DFT results

## Mg at a Σ = 13 (510)[001] symmetric tilt GB in body-centred cubic Mo, one solute per 0.76 nm² of boundary area
DFT-r2SCAN results
remark: this method missed its lab check
segregation energy from a substitutional site in bulk Mo (negative if bound) (most stable site): -0.81 eV